Computed values

At the PBEsol level, NaLi2LaSb2 in P-3m1 (remark: doubtful) shows a static dielectric constant κ of 26.3. At the PBEsol level, NaLuTe2 in R-3m shows a static dielectric constant κ of 15.6. At the r2SCAN+D3(BJ)-ATM level, Ba2CdB2O6 in C2/m shows a static dielectric constant κ of 11.6. According to r2SCAN+D3(BJ)-ATM, Ga3GeCN3 in Pm (lattice fixed to that of Ga3SiCN3) has a static dielectric constant κ of 9.7. At the PBEsol level, SrMgO2 in P4/nmm shows a static dielectric constant κ of 21.8. According to r2SCAN, ordered In0.5Ga0.5P in Cmmm (at 6 gigapascals) has a static dielectric constant κ of 10.7. According to r2SCAN, Mg2CdZnTe3Se in Pmm2 has a static dielectric constant κ of 9.1. At the LDA level, RhAsTe in P2_13 (remark: doubtful) shows a static dielectric constant κ of 31.0.